r2SCAN + spin-orbit coupling gives ThCr2Si2-type YIr2Si2 (remark: not checked against measurements) an electron-phonon interaction constant lambda of 0.354, an a-axis transport EPC constant of 0.378, a transport electron-phonon coupling strength λ_tr for current along c of 0.346 and a logarithmic average phonon frequency ω_log of 20.7 meV.
DFT-PBEsol predicts that orthorhombic RuSb in #62 (remark: not checked against measurements) has an electron-phonon interaction constant lambda of 0.691, an a-axis transport EPC constant of 0.891, a b-axis transport EPC constant of 0.679, a transport electron-phonon coupling strength λ_tr for current along c of 0.842 and a logarithmic average phonon frequency ω_log of 11.7 meV.
RPBE predicts that orthorhombic MoPt in #51 (remark: not checked against measurements) has an electron-phonon interaction constant lambda of 0.478, an a-axis transport EPC constant of 0.481, a b-axis transport EPC constant of 0.624, a transport electron-phonon coupling strength λ_tr for current along c of 0.462 and a logarithmic average phonon frequency ω_log of 17.6 meV.
DFT-r2SCAN gives orthorhombic V3B4 in #71 (remark: not checked against measurements) an electron-phonon interaction constant lambda of 0.280, an a-axis transport EPC constant of 0.281, a b-axis transport EPC constant of 0.297, a transport electron-phonon coupling strength λ_tr for current along c of 0.296 and a logarithmic average phonon frequency ω_log of 43.0 meV.